According to ωB97X-D3(BJ), gaseous Zr(NMe2)2(OH)2 (name: bis(dimethylamido)dihydroxozirconium) has a shortest Zr-N distance (center to ligand) of 2.028 Å, a longest Zr-N distance (center to ligand) of 2.040 Å, a Zr-O distance (center to ligand) of 1.949 Å, a N-Zr-N angle of 106 degrees, a smallest N-Zr-O angle of 107 degrees and a largest N-Zr-O angle of 112 degrees.